Formula & Space group & Functional & Result \\
\hline
Sn$_{3}$AgAu$_{4}$Eu$_{2}$ & P-4m2 & PET-OMat-S (machine-learned potential) & formation enthalpy -0.54 eV per atom \\
ZnMn$_{3}$Ca$_{4}$ & Pmm2 & DFT (PBEsol) & formation enthalpy 0.39 eV per atom \\
Zn$_{4}$CdO$_{5}$ & I4/mmm & r2SCAN meta-GGA & hole effective mass (harmonic mean over directions) 0.698 m_e \\
Ag3POS3 & Cm & optB88-vdW & calculated E$_{g}$ 0.61 eV \\